Simulation summary

Formula	Space group	Case	Functional	Remark	Surface formation energy [J/m²]
tetragonal Be3Ru	I4/mmm	(211) surface	DFT (r2SCAN)	-	2.59
tetragonal Sn2HgMgP4	I-42m	(001) surface	r2SCAN+rVV10	-	0.86
tetragonal PbCs2Ge	I41cd	(112) surface	DFT (r2SCAN)	-	0.16
Ho6ReO12	R-3	(0001) surface	DFT (r2SCAN)	-	0.94
Ag2MgGeTe4	R-3m	(11-26) surface	r2SCAN+rVV10	-	0.47
NbOsSb	F-43m	(110) surface	DFT (r2SCAN)	-	2.07
Nb19Ge5	Pmmm	(010) surface	DFT (r2SCAN)	-	2.24
monoclinic Cs4Te2Se3S	Pm	(110) surface	r2SCAN+rVV10	-	0.27
monoclinic Al2Cu2LaSr3O10	P21	(011) surface	DFT (r2SCAN)	-	1.22
orthorhombic Re4W3Al4NaO27	Pmc21	(100) surface	DFT (r2SCAN)	-	1.08
tetragonal Ag2SiAs2	I-42d	(321) surface	DFT (r2SCAN)	-	0.66
triclinic Ac2Ge2O7	P-1	(001) surface	DFT (r2SCAN)	-	0.81
rhombohedral GeAs2Te4	R-3m	(0001) surface	r2SCAN+rVV10	-	0.17
Na2LiTaNb2O6	Cmcm	(001) surface	DFT (r2SCAN)	may be polar	1.93
monoclinic ZnGeAsP	Cc	(11-1) surface	DFT (r2SCAN)	-	0.89
trigonal BiLa2NaSeS	P-3m1	(0001) surface	r2SCAN+rVV10	-	0.48
monoclinic Hf3RbCs2Ge3SbO16	Cc	(10-1) surface	DFT (r2SCAN)	-	0.79
rhombohedral Tl4Te3O9	R3	(10-11) surface	DFT (r2SCAN)	-	0.20
monoclinic PbGe5O12	P2	(031) surface	DFT (r2SCAN)	-	1.11
tetragonal BaSbO3	I4/m	(121) surface	DFT (r2SCAN)	perhaps lowered by a distortion	0.35
cubic Cs2MnAlC6N6	Fm-3m	(110) surface, spin-unpolarized	r2SCAN+rVV10	-	1.05
monoclinic BeCN2	Cc	(31-1) surface	r2SCAN+rVV10	-	2.00
orthorhombic AlGaZnO4	Imma	(103) surface	DFT (r2SCAN)	may be polar	1.73
rhombohedral In3Mg2Ag3S8	R-3m	(11-26) surface	DFT (r2SCAN)	perhaps lowered by a distortion	0.48
rhombohedral CuS (cupric sulfide)	R-3m	(0001) surface	DFT (r2SCAN)	-	0.29
monoclinic ZnIr5NiLi3	Cm	(201) surface, spin-unpolarized	DFT (PBEsol)	-	1.85
WOF4	I4/m	(211) surface	r2SCAN+U+rVV10	perhaps lowered by a distortion	0.03
TaNbFeOsSb2	Pmm2	(201) surface, no spin	DFT (r2SCAN)	may be polar	2.19
cubic Ir2As	Fm-3m	(311) surface	DFT (r2SCAN)	-	1.76
tetragonal InCdHgAgS4	I-4	(110) surface	r2SCAN+rVV10	-	0.65
rhombohedral Ta4Sn3O13	R3m	(0001) surface	DFT (r2SCAN)	-	0.78
chalcopyrite copper gallium telluride	-	(111) surface	r2SCAN+rVV10	may be polar	0.61